Calculated properties

* CuCoSr₂P₂ [P-6m2], (11-20) surface plane, 7.8 Å film: HSE06 hybrid DFT computed band-gap energy 1.12 eV
* ZnLaSi [P6₃/mmc], (11-20) surface plane, 6.3 Å film: r²SCAN+rVV10 near-Fermi-level density of states (DOS, window half-width ≈ 0.2 eV) 0.566 states/eV per atom
* AuCr₄GeC₂ [P-6m2], Cr-site Co (site 2 of 2), 1 in 16: DFT (PBEsol) substitution energy 0.48 eV
* double perovskite La₂MgGeO₆, Ge-site Pt, 1 in 4: DD-r²SCANH computed width of the largest electronic gap close to E_F 5.892 eV, computed energy gap between occupied and unoccupied states 5.892 eV
* ordered CdSe₀.₅Te₀.₅ [Pm]: HSE06 hybrid DFT computed width of the largest electronic gap close to E_F 1.095 eV, computed energy gap between occupied and unoccupied states 1.095 eV
* Zn₃YCa₂, slab cut parallel to the (110) plane, about 8 Å thick, with Mg for the outermost Ca: r2SCAN meta-GGA near-Fermi-level density of states (DOS, window half-width ≈ 0.2 eV) 0.599 states/eV per atom
* ZrCo2Ni4 [I4/mmm], (101) surface, 3.7 Å film: PBEsol+DMFT largest local d moment surviving at long times in the paramagnet 1.181 μ_B, maximum equal-time d-shell moment 1.720 μ_B, quasiparticle mass enhancement 2.699
* PtCoW [Imm2], (1 1 0) surface plane, 10.9 Å film: r2SCAN meta-GGA E_surf 2.45 J/m2
* AgCo₄Nb [F-43m], neutral Nb on the Ag site, 24-atom cell: HSE06 hybrid DFT near-Fermi-level density of states (DOS, window half-width ≈ 0.4 eV) 0.379 states/eV per atom, near-E_F spin polarization -10.02 %, total spin moment m_s of the cell 30.29 μ_B, largest atomic spin magnetic moment 2.122 μ_B
* ZnCsI₃ [C2/m]: MACE-MPA-0 (machine-learned potential) (remark: without LO-TO splitting) highest optical phonon frequency at Γ 182 cm-1
* Y₃GeTe₂ [P-3m1], (11-20) surface plane, 8.5 Å film: r2SCAN meta-GGA E_surf 1.07 J/m2
* InAg₂Au [P4/mmm], In-site Pb, 1 in 8: r2SCAN meta-GGA substitution energy 0.66 eV
* RhIr₃La₂Si₄ [P-4m2]: r2SCAN meta-GGA unit-cell parameter a 4.120 angstrom, c-axis length 10.40 angstrom
* AlGaCu [P4/nmm], (1 0 0) surface plane, 10.2 Å film: DFT (PBEsol) (remark: doubtful) work function Φ 4.54 eV
* Pt2Pd2Ni5 [C2/m], (100) surface, 15.6 Å film: EAM (force field) E_surf 1.93 J/m2
* MoHf₁₀Ge₅ [Amm2], far pair: OFR2 near-Fermi-level density of states (DOS, window half-width ≈ 0.4 eV) 0.672 states/eV per atom